Computed values

* ScIr$_{2}$Ga$_{4}$(0001) (R$\bar{3}$m), 13.8 Å thick: vdW-DF-cx density of states within about 0.2 eV of the Fermi level 0.529 states/eV per atom
* CuIr$_{3}$In$_{8}$ (Pm$\bar{3}$m): r2SCAN meta-GGA bulk modulus 105 GPa
* Y$_{8}$BTe$_{4}$S$_{3}$ (R$\bar{3}$m), selenium substituting for sulfur, 1/6 substitution: HSE06 hybrid DFT substitution energy 0.45 eV
* tetragonal Rb2PdI2Br4 (I4/mmm, No. 139), V(Rb)^{×} defect, 36 atoms per supercell: r2SCAN meta-GGA calculated widest gap near the Fermi level 0.772 eV, calculated gap between filled and empty levels 0.000 eV
* CaMgIn (I4/mmm), Ag substituting for Mg, 1 in 10: DFT-LDA (remark: doubtful: it includes the strain energy of another functional's geometry) substitution energy -0.23 eV
* Pb$_{4}$SnSe$_{2}$Te$_{3}$ (Imm2), neutral tellurium-site vacancy (site 3 of 3), 30-atom supercell, referenced to the pure elements: PET-OMat-S (machine-learned potential) formation energy 1.88 eV
* Ag2HgSiSe3Te (Cm), (010) surface, 8.3 Å film: PET-OMAD-S (machine-learned potential) surface energy 0.27 J/m²
* La2Pd4Sb3As (P-4m2), neutral La vacancy, 30-atom cell, from the pure elements: DFT (PBEsol) formation energy 4.33 eV